| crystal | case | theory | mean Bader charge of Li [e] |
|---|---|---|---|
| wz-ZnO:Li,B with 25% Li and 25% B as percentages of all cation sites | unstressed, disorder represented by a single Zn24Li12B12O48 quasirandom cell | r2SCAN+rVV10 | 0.90 |